DFT results

With r²SCAN, we obtain for LiMg2AlF8 (P312) (gap: HSE06, wavelength: 200, thickness: 500) a calculated Kane parameter E_p for the transition across the lowest direct bandgap of 2.75 eV. Calculations on Cs2HfTe2Se (C2221) with r²SCAN yield an average volume per atom of 42.8 A^3/atom. With r2SCAN+U, we obtain for hexagonal silver cobaltite (AgCoO2) (P6_3/mmc, #194) a calculated bandgap of 1.73 eV. With r2SCAN+rVV10, we obtain for tetragonal RbPb2Br5 (I4/mcm, #140) a ρ_calc of 5.88 g cm⁻³, an E_hull (compound itself excluded from the hull) of -22 meV per atom and an atomization energy per atom of 3.13 eV/atom.